{"formula": "ordered As2Te1.5S1.5", "sg": "P21", "xc": "r²SCAN", "ε_inf": 9.06, "lowest zone-center optical phonon frequency [cm-1]": 19, "highest zone-centre vibrational frequency including the LO shift [cm-1]": 370}
{"formula": "Rb3TlF6", "sg": "Fm-3m", "xc": "r²SCAN", "ε_inf": 2.09, "lowest zone-center optical phonon frequency [cm-1]": -96, "highest zone-centre vibrational frequency including the LO shift [cm-1]": 493}
{"formula": "BeB2S4", "sg": "I-4", "xc": "r²SCAN", "ε_inf": 6.06, "lowest zone-center optical phonon frequency [cm-1]": 233, "highest zone-centre vibrational frequency including the LO shift [cm-1]": 734, "average frequency ω_avg of the polar lattice vibrations [cm-1]": 570}
{"formula": "CsInO", "sg": "R3m", "xc": "r²SCAN", "ε_inf": 6.87}